We ran G0W0 from HSE06 on rock-salt LiBr [Fm-3m] (on the r2SCAN structure) and found that its calculated lowest direct bandgap is 7.89 eV. In experiments on it, the band gap is 7.95 eV (NaCl structure).